Calculated properties

Formula & Symmetry & Case & Method & Remark & m$_{e}$* [m₀] & expt. \\
\hline
cubic BaTiO$_{3}$ & - & - & GGA-PBEsol & - & 0.57 & BaTiO3 (P4mm): electron mass = 6.5 m_e (n-type) \\
InGa2Al3P6 & P1 & - & GGA-PBE & - & 0.35 & - \\
GeAsSe & No. 52 & ultrathin sheet, 2 layers & PBE+D3(BJ) & doubtful: the k-points may have missed a band edge, or a crossing of bands & 0.83 & - \\
In2Ga4P2Sb3As & P1 & - & r²SCAN & - & 0.05 & - \\